Calculated properties

HSE06 gives Ga2GeO in #43 a calculated band gap of 0.00 eV.
LAK predicts that a neutral Mg-on-Y antisite defect (Mg_Y) in Mg5Y in #155 (24-atom cell) has a density of states within about 0.4 eV of the Fermi level of 0.517 states/eV per atom.
HSE06 predicts that HfMn2O8W(010) in #65 (7.0 Å film) (remark: not the ground state) has an ionization energy of 7.91 eV.
r²SCAN predicts that Rh-site Ir (Ir_Rh) in RhV7 in #229 (1 in 4) has a lattice constant a of 5.954 Å, a mean distance from the doped site to its 8 nearest neighbours of 2.577 Å and a change in volume per atom of 0.091 %.